the reaction CH2OH* → HCHO* + H* on Ru(10-11) was studied in harmonic transition-state theory on rev-vdW-DF2 (remark: this method missed its lab check on barriers), where its log10 of the forward rate constant in s⁻¹ (200 °C) equals 8.7, its log10 of the forward rate constant in s⁻¹ (300 °C) equals 9.5, its log10 of the forward rate constant in s⁻¹ (400 °C) equals 10.1 and its log10 of the backward rate constant in s⁻¹ (300 °C, per site at unit coverages) equals 1.1. Within harmonic transition-state theory on RPBE//rev-vdW-DF2, the reaction Mo(PhEt)2* → Mo(cyclo[C(CHCH3)CHCHCHCHCH])(PhEt)* + H* on Mo(110) precovered with 4.6 O per nm² (1.75 nm² cell, PhEt: ethylbenzene) (remark: may be too fast, as any rise to the separated fragments isn't counted; the reactant is unbound in this method, so this means little) is found to have a log10 of the forward rate constant in s⁻¹ (200 °C) of 10.4, a log10 of the forward rate constant in s⁻¹ (300 °C) of 10.9 and a log10 of the forward rate constant in s⁻¹ (400 °C) of 11.3.